DFT results

formula, space group, theory, result
Ru5Ga3, Cmmm, PBE, net magnetization 0.3 μB/atom
ordered Hf0.25Ti0.25Zr0.5O2, I-42m, r2SCAN, a 5.031 Å; cell length c 10.40 Å; crystallographic density D_x 6.769 g/cm^3; mean NN distance 1.983 Å; minimum first-shell distance around Ti 1.856 Å; maximum distance from Ti to its first-shell neighbors 1.856 Å